First-principles data

Calculations on a surface Ge atom (bonded to 2 Si and Ge, and to Zr of the adsorbate; 0.2 Å below the adsorbate-free surface's top heavy atom; one of 2 alike) beside intact adsorbed ZrCl4 on p(2×2) asymmetric-dimer phase of clean Si0.5Ge0.5(100) (coverage 0.82 × 10¹⁴ cm⁻²) with PBEsol ΔSCF on r2SCAN+rVV10 geometries (remark: its lab check passed, but had no case like this; one random arrangement of the alloy; a 3p hole stands in for the 3d one) yield a core-level Ge 3d5/2 binding energy (from the vacuum level of the adsorbate-free surface, calibrated to one measured line) of 33.51 eV and a core-level Ge 3d5/2 binding-energy shift (relative to the substrate's own line) of -0.41 eV.